* clean a-HfO2 slab, reacted HBr (split into Br (on Hf) and H (on O)), surface concentration Γ = 0.84 nm⁻²: r²SCAN on r²SCAN+rVV10 geometries (remark: one small patch, and a learned potential made the glass; other products may be lower) E_vac(with adsorbate) − E_vac(without adsorbate) 0.14 eV